crystal	theory	remark	defect segregation energy with respect to bulk Al$_{3}$Sc (negative = bound) [eV]
diffusion of the interstitial N along the Σ11 (113)[1-10] symmetric tilt grain boundary in L12 Al3Sc	RPBE	not checked against measurements	-0.57